DFT results

amorphous InGaZnO4, In atom (neighbours O at 2.07, 2.16, 2.18 and 2.31 Å; nearest metal Ga at 2.85 Å; 5.14 Å from the defect) with the most spin in its sphere at an O vacancy holding one H (charge 0; as H on metal; the missing O was bonded to 1 In, 1 Ga and 2 Zn; nearest metals Zn at 2.0 Å, Zn at 2.0 Å, Ga at 2.5 Å, In at 2.6 Å and Ga at 3.3 Å)
functional: LAK on r2SCAN geometries
remark: a learned potential made the glass; this form is never the stable one in HSE06
net s spin on the atom (in its PAW sphere): 0.110 electrons
net p spin on the atom (in its PAW sphere): 0.081 electrons
net d spin on the atom (in its PAW sphere): 0.006 electrons